[PBEsol] AgCuAl2Te4 (I-4, No. 82), +2% biaxial strain in the (100) plane (remark: doubtful): low-frequency dielectric constant = 11.6
[PBEsol] Rb2Ca2PAs (P4mm, No. 99): low-frequency dielectric constant = 13.0
[PBEsol] MgY2F8 (C2/m, No. 12), -1.5% uniaxial strain along [010]: low-frequency dielectric constant = 8.8
[PBEsol] Sn6SiO8 (F-43m, No. 216): low-frequency dielectric constant = 14.1
[PBEsol] hafnium dioxide (HfO2) (Pmn2_1, No. 31): low-frequency dielectric constant = 20.8; vs lab value: HfO2 (phase not stated): static permittivity 25 (gate dielectric)
[r2SCAN+D3(BJ)-ATM] CdHgS2 (Pmc21) (remark: doubtful): low-frequency dielectric constant = 13.5
[r2SCAN] α-PbO2-type SnO2 (Pbcn), +5.4% shear strain between [010] and [100]: low-frequency dielectric constant = 12.0; vs lab value: unstrained SnO2 (P42/mnm): static permittivity 9 (ceramic)
[PBEsol] Mg3ZnTe4 (P-43m, No. 215): low-frequency dielectric constant = 8.8